First-principles data

formula	symmetry	method	valence spin splitting [meV]	valence spin splitting coefficient α [eV Å]	conduction spin splitting [meV]	conduction spin splitting coefficient α [eV Å]
FeAs2	Pnnm	r2SCAN + spin-orbit coupling	0.00	0.00	0.00	0.00